Simulation summary

According to WC, a (110)-oriented surface of B2 RuAl in Pm-3m (8.4 Å thick layer) has a density of states within about 0.2 eV of the Fermi energy of 0.863 states/eV per atom.

According to SevenNet-l3i5 (machine-learned potential), a (010)-oriented surface of ZrPtSi in Pnma (3.9 Å thick layer) has a surface energy γ of 1.77 J/m2.

At the DFT (PBEsol) level, a (100)-oriented surface of anatase HfO2 (4.0 Å thick layer) shows an electron affinity χ of 2.64 eV. Experiment gives HfO2 (phase not stated) an electron affinity of 2.7 eV.

At the r2SCAN meta-GGA level, a (001)-oriented surface of HfTa2Si6 in C222 (19.9 Å thick layer) shows a density of states within about 0.2 eV of the Fermi energy of 0.381 states/eV per atom.

According to DFT (PBEsol), a (11-20)-oriented surface of ScCu2N2I in P-6m2 (8.1 Å thick layer) has a density of states within about 0.2 eV of the Fermi energy of 0.634 states/eV per atom.

According to DFT (PBE), a (010)-oriented surface of FeAsCl in Pmn2_1 (11.4 Å thick layer) (remark: doubtful) has a theoretical band-gap energy of 0.16 eV.

According to PBE+D3(BJ), a 2D slab of PbSn3O4 in Amm2 (2-layer slab) has a theoretical band-gap energy of 1.10 eV.

At the BLYP level, a (010)-oriented surface of ordered Sn0.5Ge0.5O2 in Cmmm (13.1 Å thick layer) shows an ionisation energy of 7.17 eV.

According to DFT (PBEsol), a (100)-oriented surface of T′-La2CuO4 in I4/mmm (9.9 Å thick layer) has a mean distance to the closest neighbouring atom of 2.135 Å, a z_max − z_min of the slab's atomic positions of 8.062 Å and a minimum distance between any two atoms of 1.860 Å.

At the DFT (PBEsol) level, Si2CGe in P6_3mc shows a unit-cell edge length a of 3.412 Å and a unit cell dimension c of 11.92 Å.

At the DFT (PBEsol) level, Cu-site Co (CoCu) (site 1 of 3) in AgCu5Sn2 in Amm2 (1 out of 20) shows a unit-cell edge length a of 4.325 Å, a lattice parameter b of 5.651 Å, a unit cell dimension c of 9.512 Å, an average nearest-neighbor distance at the 12-coordinate dopant site of 2.715 Å and a relative change in volume per atom of -0.675 %.

According to DFT (PBE), RhAl3 in P-6m2 has a density of states within about 0.2 eV of the Fermi energy of 0.485 states/eV per atom.

According to DFT (PBEsol), In-site Zn (ZnIn) (site 1 of 3) in ordered In1.5Ga0.5O3 in R3 (1 out of 12) has a unit-cell edge length a of 5.372 Å, a unit cell dimension c of 14.20 Å, an average nearest-neighbor distance at the 6-coordinate dopant site of 2.140 Å and a relative change in volume per atom of -0.943 %.

According to DFT (PBEsol), the neutral N vacancy (VN) in Zr3CN2 in I4/mmm (supercell of 30 atoms) has a density of states within about 0.4 eV of the Fermi energy of 0.263 states/eV per atom.

At the DFT-LDA level, a (110)-oriented surface of IrNi2Cu in Pmmm (6.4 Å thick layer) shows a net spin moment of 0.20 μB/atom.

According to DFT-LDA, N-site S (SN) (site 3 of 8) in ordered Ge0.5Si2.5N4 in Pm (1 out of 16) has a theoretical largest gap near E_F of 1.798 eV and a theoretical HOMO-LUMO energy gap ΔE_HL of 0.216 eV.

According to DFT (PBEsol), a (111)-oriented surface of W3Ag in Pm-3m (9.2 Å thick layer) has a mean distance to the closest neighbouring atom of 2.708 Å, a z_max − z_min of the slab's atomic positions of 7.460 Å and a minimum distance between any two atoms of 2.673 Å.

According to DFT (PBEsol), the (100) surface of Ga2AlP3 in I-4m2 (7.7 Å film) has an ionisation energy of 5.50 eV.

According to WC, a (100)-oriented surface of CrTaO4 in Pmn2_1 (7.6 Å thick layer) has an electron affinity χ of 4.99 eV.

At the PET-OMAD-S (machine-learned potential) level, Hf3TiC2N2 in P4mm shows a G_VRH of 167.9 GPa, an E_VRH of 409.8 GPa, a c11 of 459.6 GPa, a c12 of 175.9 GPa, a c13 of 92.62 GPa and a c33 of 555.2 GPa.

According to DFT (PBEsol), a 2D slab of Sb2S3 has an E_form of -0.26 eV per atom.

According to DFT (PBEsol), a (100)-oriented surface of Pb3STe2 in I4/mmm (4.5 Å thick layer) has a surface energy γ of 0.21 J/m2.

According to PBE+D3(BJ), a sheet of 2H-SnS2 in P-3m1 (3 layers) has an electron affinity χ of 5.21 eV. In experiments on SnS2 (P-3m1), the electron affinity is 4.16 eV (single crystal, 300 K, slight surface contamination, possible band bending, XPS and IPES).

At the DFT (PBE) level, Co-site Ag (AgCo) in CoNi2S4 in I4_1/amd (1 out of 4) shows a substitutional energy of 1.24 eV.

According to DFT (PBE), Al2Ga2PAs2Sb in P2 has a hardness (Vickers, empirical estimate) of 5.760 GPa, a polycrystalline longitudinal sound velocity of 5.172 km/s, a transverse sound velocity v_t of the polycrystalline aggregate of 3.009 km/s and an elastic Debye temperature θ_D of 342.5 K.

According to r2SCANh, P-site Ge (GeP) (site 1 of 3) in In2Ga2P3As in R3m (8.33% Ge doping) (remark: doubtful) has a total spin moment per cell of 0.000 μB and a largest atomic spin magnetic moment of 0.000 μB.

According to r2SCAN meta-GGA, ScInN2 in R-3m has a theoretical E_g (direct) of 1.922 eV.

According to MACE-MPA-0 (machine-learned potential), RuCo in P2/m has a minimum optical phonon frequency ω_min at the Γ point (imaginary modes negative) of 104.2 cm⁻¹.

According to DFT (PBE), Cd-site In (InCd) in CdPbSSe in R3m (1 out of 7) has a substitutional energy of 0.35 eV.

At the DFT (PBE) level, a (001)-oriented surface of Ru3Ga4 in C2/m (4.8 Å thick layer) (remark: doubtful: it includes the strain energy of another functional's geometry) shows a surface energy γ of 1.34 J/m2.

At the PET-OMat-S (machine-learned potential) level, a (110)-oriented surface of ordered W0.5Mo0.5Si2 in P4/mmm (9.0 Å thick layer) shows a surface energy γ of 2.02 J/m2.

At the DFT (PBE) level, a (100)-oriented surface of Ca3GaAl2Sb in Imm2 (10.8 Å thick layer) shows a surface energy γ of 0.72 J/m2.